First-principles data

MgZn2S2Te [P3m1] | AM05 | calculated direct gap Eg,dir: 0.527 eV